Calculated properties

compound, space group, system, theory, density of states N(E) averaged over approximately EF ± 0.4 eV [states/eV per atom]
Y6AlSb2, P-62m, "neutral Al-on-Sb antisite, 27-atom cell", DFT-LDA, 1.382